First-principles data

- MoSeS in P-3m1, two-dimensional crystal, thickness of 4 layers: PBE+D3(BJ) cleavage energy 0.53 J m-2
- InP in P4/nmm, two-dimensional crystal, thickness of 4 layers: MACE-MPA-0 (machine-learned potential) (remark: doubtful: it includes the strain energy of another functional's geometry) cleavage energy -0.25 J m-2
- beta-InSe in P63/mmc, two-dimensional crystal, thickness of 2 layers: LDA cleavage energy 0.16 J m-2
- 1T-SnSSe, two-dimensional crystal, thickness of 2 layers: PET-OMAD-S+D3(BJ) (machine-learned potential) cleavage energy 0.57 J m-2